Calculated properties

Cu<sub>7</sub>Al<sub>3</sub> (1 0 0) surface (C2/m), 19.2 Å thin film by TASK → work function 4.03 eV
NbV<sub>2</sub>W<sub>9</sub> (Immm) by DFT-HSE06 → ΔE<sub>f</sub> -0.08 eV per atom
Y<sub>4</sub>Co<sub>4</sub>InGa (C2) by DFT-PBEsol → ΔE<sub>mix</sub> vs. C2/c Y<sub>2</sub>Co<sub>2</sub>Ga and C2/c Y<sub>2</sub>Co<sub>2</sub>In 4.146 meV/atom, isotropic Poisson ratio (VRH) 0.326, longitudinal wave velocity of the polycrystalline aggregate 4.639 km s⁻¹, shear sound speed (polycrystalline) 2.359 km s⁻¹, θ<sub>D</sub>^el 298.1 K
Ge<sub>9</sub>Si<sub>7</sub> (R3m), neutral vacant Ge site (site 5 of 9), Ge-rich environment, 48 atoms per supercell by DFT-r2SCAN (remark: doubtful) → defect formation enthalpy ΔH<sub>f</sub> 2.73 eV
sodium metagallate (NaGaO<sub>2</sub>), (010) surface slab, thickness ~7 Å, Cu replacing the outermost Na atoms by DFT-PBEsol → CBM depth below vacuum 4.20 eV
VPd<sub>6</sub>Cu<sub>5</sub> (0 1 0) surface (Cmmm), 17.5 Å thin film by optPBE-vdW → density of states N(E) averaged over approximately E<sub>F</sub> ± 0.2 eV 0.588 states/eV per atom
Ti2Ru (Cmcm), neutral Ti-on-Ru antisite, 36-atom cell by DFT-PBEsol → density of states N(E) averaged over approximately E<sub>F</sub> ± 0.4 eV 0.877 states/eV per atom
InSb<sub>2</sub>S<sub>4</sub>F (C2/m) by rev-vdW-DF2 → volume per atom 22.7 Å³/atom
ZrWMoN<sub>2</sub> (Cc), neutral vacant Zr site, simulation box of 30 atoms by DFT-r2SCAN → density of states N(E) averaged over approximately E<sub>F</sub> ± 0.4 eV 0.392 states/eV per atom
LaPdZnGe<sub>2</sub> (1 0 0) surface (I-4m2), 4.2 Å thin film by r²SCAN+SOC → density of states N(E) averaged over approximately E<sub>F</sub> ± 0.2 eV 0.320 states/eV per atom
Cs<sub>2</sub>SiH<sub>6</sub> (1 1 0) surface (Fm-3m), 11.8 Å thin film by DFT-r2SCAN → CBM depth below vacuum 1.64 eV
FeAlGe (0 0 1) surface (P4/nmm), 10.9 Å thin film by r²SCAN+rVV10 → surface formation energy 1.69 J m⁻²
CaMgCu (P4/nmm), (100) surface, 4.2 Å film by r²SCAN+D3(BJ) → work function 2.67 eV
MoRu<sub>2</sub>Al, (110) surface slab, thickness ~8 Å, Pt replacing the outermost Ru atoms by DFT-PBEsol → work function 4.78 eV
Hf<sub>2</sub>Ge (I4/mcm), Be-on-Ge substitution, 1/8 substitution by v2-sregTM → density of states N(E) averaged over approximately E<sub>F</sub> ± 0.4 eV 0.597 states/eV per atom
H<sub>2</sub>Al<sub>2</sub>TeSeO<sub>10</sub> (C2) by DFT-PBEsol → average ε<sub>∞</sub> 3.377, orientationally averaged refractive index in the long-wavelength limit 1.837